Mg2Ir5GeB2 [P4/mbm], r2SCAN structure | r2SCAN + spin-orbit coupling | vF (Fermi-surface average): 6.81 ×10⁵ m/s
SiHI3(ads) → SiHI2(ads) + I(ads) on CoSi(100) with mixed Co/Si termination | harmonic transition-state theory on optB88-vdW//rev-vdW-DF2 (remark: the same calculation in rev-vdW-DF2 missed its lab check on barriers; the barrier may be too low, as DFT didn't follow the whole path; it probably has a faster way to split) | log10 kb (s⁻¹ per site, unit coverages) at 300 °C: 6.5 | log10 of the probability of reaction per surface impingement from the gas at 300 °C: 0.0
tetragonal P42/nmc phase of Hf0.5Zr0.5O2 with Y (6.25% of cation sites) and Gd (6.25% of cation sites), charge-balanced by vacancies on 3.12% of the O sublattice, stress-free, one quasi-random Hf14Zr14Y2Gd2O62 cell | r2SCAN meta-GGA (remark: not checked against measurements; the tetragonal cell is distorted, and is tetragonal only on average; nearer to cubic than to tetragonal) | ε∞ (mean): 4.79
MoNiP2 [P63/mmc], r2SCAN structure | LAK + Boltzmann transport with a constant mean free path (remark: not checked against measurements) | relative resistivity change in a transverse magnetic field (orbital effect, averaged over three axes, B times mean free path of 100 T nm): 1.4 % | relative resistivity change in a transverse magnetic field (orbital effect, averaged over three axes, B times mean free path of 1000 T nm): 60 % | orbital LMR at B × MFP = 100 T nm (mean of three axes): 0.63 % | orbital LMR at B × MFP = 1000 T nm (mean of three axes): 12 %